DFT results

tetragonal Au4RhSc5(110) surface (space group P4/mmm, tetragonal), film thickness 7.0 Å / PBEsol / workfunction: 3.6 eV
cubic Bi3Zr4 (space group I-43d, cubic) / rMS-RPBEl / density of states within about 0.4 eV of the Fermi energy: 0.775 states/eV per atom
cubic Ir7Ti4Si6 (space group Im-3m, cubic), Nb-on-Ti substitution, 1 out of 8 / LDA (remark: doubtful: it includes the strain energy of another functional's geometry) / substitutional energy: 1.2 eV
trigonal CuNiCo4 (space group P3m1, trigonal) / PET-OMat-S (machine-learned potential) / K0: 167 GPa
monoclinic NbZrNO3(100) surface (space group P2_1, monoclinic), film thickness 5.0 Å / PBEsol / ionization potential (IP): 6.9 eV
orthorhombic Ge2Si3C5 (space group Imm2, orthorhombic) / SCAN+rVV10 / density of states within about 0.4 eV of the Fermi energy: 0.119 states/eV per atom
monoclinic GaIn2BP4 (space group Pm, monoclinic), neutral P monovacancy (site 4 of 4), simulation box of 32 atoms / r²SCAN (remark: doubtful: the moment doesn't fit the electron count, so bands are partly filled on this k-mesh) / total spin magnetic moment of the cell: 0.833 Bohr magnetons / maximum atom-resolved spin moment: 0.126 Bohr magnetons
trigonal Al6RuSi2 (space group P31m, trigonal), neutral Si monovacancy, simulation box of 27 atoms / r²SCAN / density of states within about 0.4 eV of the Fermi energy: 0.344 states/eV per atom
orthorhombic CdMgO2(010) surface (space group Pmmn, orthorhombic), film thickness 6.7 Å / r²SCAN / ionization potential (IP): 5.2 eV
La8As2PNS3 (space group C2/m) / PET-OMat-S (machine-learned potential) / transverse elastic wave velocity in the polycrystal: 2.620 km s⁻¹ / elastic-constant Debye temperature TD: 285.7 K
orthorhombic Ru3Ba4O10 (space group Cmce, orthorhombic), Bi-on-Ru substitution (site 1 of 2), 1 out of 6 / HSE06 (remark: doubtful: it includes the strain energy of another functional's geometry) / substitutional energy: 1.8 eV
monoclinic Sc2S3(010) surface (space group C2/c, monoclinic), film thickness 21.7 Å / N12 / calculated minimum direct band gap: 1.253 eV; vs lab value: bulk Sc2S3 (Fddd): band gap = 2.8 eV
hexagonal GaB2 (space group P6/mmm, hexagonal) / r²SCAN / unit-cell edge length a: 3.056 Å / unit-cell edge length c: 3.479 Å / mass density: 5.392 g cm⁻³ / average nearest-neighbor distance: 2.002 Å / average distance from Ga to its 12 nearest neighbors: 2.478 Å
monoclinic Al2S3(100) surface (space group C2/m, monoclinic), film thickness 22.3 Å / PBEsol / ionization potential (IP): 6.2 eV
tetragonal Cu2PtFe(100) surface (space group I-4m2, tetragonal), film thickness 3.7 Å / r²SCAN / surface energy γ: 1.9 J/m^2
rhombohedral In2MnGeO6 (space group R3, rhombohedral) / r2SCAN+rVV10 / maximum atom-resolved spin moment: 4.280 Bohr magnetons
TaW3S5Te3 (space group Pm) / r2SCAN-L / density of states within about 0.4 eV of the Fermi energy: 0.398 states/eV per atom
trigonal Ti2SiMoC4 (space group P3m1, trigonal), neutral Ti monovacancy (site 2 of 4), simulation box of 48 atoms / r2SCAN+SOC (remark: doubtful: the average over energy may be far from the value at the Fermi level itself, and can even change the other way) / density of states within about 0.4 eV of the Fermi energy: 0.384 states/eV per atom
orthorhombic BiBa4I5 (space group Immm, orthorhombic) / r2SCAN+SOC / average electron effective mass: 0.43 m_0
orthorhombic CdPb4S5 (space group Immm, orthorhombic), neutral Pb monovacancy (site 2 of 2), 30-atom supercell, referenced to the pure elements / MACE-MPA-0 (machine-learned potential) / ΔEf: 1.7 eV
YB6 (space group Pm-3m) / r2SCAN+SOC / density of states within about 0.2 eV of the Fermi energy: 0.120 states/eV per atom
orthorhombic CoTa(010) surface (space group Cmcm, orthorhombic), film thickness 12.4 Å / r2SCAN+rVV10 / calculated E_gap: 0.0 eV
RbMgCrF6 (space group P312) / HSE06 / calculated largest energy gap near the Fermi level: 5.960 eV / calculated energy separation between the highest filled and lowest empty states: 5.960 eV / maximum atom-resolved spin moment: 2.588 Bohr magnetons
monoclinic GaIn7Se7S (space group Pm, monoclinic), neutral interstitial O, 32-atom supercell, referenced to the pure elements / r²SCAN (remark: doubtful: it includes the strain energy of another functional's geometry) / ΔEf: -2.2 eV